DFT results

r2SCAN+rVV10 predicts that LiLa3GeS7 (P63) has a magnetization M of 0.0 Bohr magnetons per atom.
DFT-r2SCAN predicts that SnNb6O16 (C2/c, monoclinic) has a shear modulus G of 62 GPa and a Young's modulus E of 158 GPa.
DFT-r2SCAN gives VW4Ge2Si (I4/mcm) a volume per atom of 14 Å³ per atom.
DFT-PBEsol predicts that YScSn (I4/mmm, tetragonal) (remark: the magnetic order is undecided) has a maximum local magnetic moment of 0.10 Bohr magnetons, a magnetic polarization J of 0.04 T, a spin polarization ratio at the Fermi energy (absolute value) of 15 % and a ferromagnetic stabilization energy relative to the lowest competing magnetic order of 1 meV per magnetic atom.
the study of a defect (r2SCAN, against HSE06's band edges) gives the H_{i} defect in Ba3SnO4 (Pmn21, orthorhombic) a mid-gap defect formation energy in the most favourable chemical-potential limit of 0.19 eV.
DFT-r2SCAN gives CaMn2As2 (P-3m1, trigonal) a volumetric mass density of 4.62 g/cm3, an E_hull (compound itself excluded from the hull) of -117 meV atom⁻¹ and a crystal binding energy relative to isolated atoms of 3.77 eV per atom.
r2SCAN+rVV10 predicts that Ag3Ga4Se8 (P-4, tetragonal) has a formation enthalpy of -0.5 eV per atom.
PBEsol against the same mixture relaxed again gives Ta4CN3 (P63/mmc, hexagonal) (compare: mixture) a ΔE vs. competing-phase mixture (PBEsol) of 32 meV atom⁻¹.
an optimally tuned hybrid (PBE-based, with a spin-orbit correction) gives Li4ZnGe2Te3S4 (C2, monoclinic) a computed Eg,dir − Eg,fund (OT hybrid functional) of 0.16 eV.
DFT-r2SCAN gives HfSi2P4 (R3m, rhombohedral) a volumetric mass density of 4.06 g/cm3 and a crystal binding energy relative to isolated atoms of 4.63 eV per atom.
r2SCAN+rVV10, against HSE06's band edges gives Ga on Ge's site in Sc2Ge3Br6Cl6 (P-31m) a donor depth below Ec of 1.36 eV, an acceptor level above the VBM of 1.57 eV and an ionisation energy of the defect's deepest level with respect to the closer band edge of 1.36 eV.
DFT-r2SCAN predicts that NbGaAl2 (112) (I-4m2, tetragonal) has a specific surface energy of 1.7 J m⁻².
r2SCAN+rVV10 predicts that Mg3HgBe4Te8 (P-4, tetragonal) has a bulk modulus of 49 GPa.
DFT-r2SCAN gives Ti6Ru6OsAl (C2/m) a shear modulus G of 121 GPa and a Young's modulus E of 309 GPa.
DFT-r2SCAN gives CaAlSiBO6 (11-1) (C2, monoclinic) a specific surface energy of 1.2 J m⁻².
DFT-r2SCAN predicts that Re7MnB16 (P-6m2, hexagonal) has a volumetric mass density of 11.86 g/cm3, an E_hull (compound itself excluded from the hull) of 18 meV atom⁻¹, a crystal binding energy relative to isolated atoms of 6.82 eV per atom and a N(EF) of 0.21 per eV per atom.
DFT-r2SCAN predicts that PaVO5 (Pma2, orthorhombic) has a formation enthalpy of -3.2 eV per atom.
r2SCAN+U predicts that Ni16AlSi7O32 (Cm, monoclinic) (remark: the magnetic order is undecided) has a maximum local magnetic moment of 1.72 Bohr magnetons, a magnetic polarization J of 0.02 T and a ferromagnetic stabilization energy relative to the lowest competing magnetic order of -6 meV per magnetic atom.
DFT-r2SCAN gives NbOF3 (Imm2) a volume per atom of 13 Å³ per atom.
r2SCAN+rVV10 gives RhCuGa2 (Cmme, orthorhombic) a formation enthalpy of -0.5 eV per atom.
DFT-r2SCAN gives TaWCuAl3 (P63mc, hexagonal) an average formation energy E_f for a vacancy set of 1.45 eV.
DFT-HSE06 gives K2Li13CuSi4O16 (C2/m, monoclinic) a computed min. direct gap of 4.62 eV.
r2SCAN+U gives Ca14Ti13H4O38 (Pm, monoclinic) a magnetization M of 0.0 Bohr magnetons per atom.
DFT-r2SCAN gives Li3Ta8Ir8Al3Sn5 (100) (Pmm2, orthorhombic) a workfunction of 4.1 eV.